formula  symmetry  system  functional  remark  lattice constant a [Å]  lattice constant c [Å]  density [g/cm³]  mean distance to the nearest neighbour [Å]
Sr4Zr3TiO12  P4/mmm  at 2 GPa  r²SCAN  -  4.089  16.27  5.274  2.183
GaCoV₃Te₈  #160  -  GGA-PBEsol  doubtful: the cell's symmetry or starting geometry may have kept it from a lower structure  7.629  18.64  6.907  2.589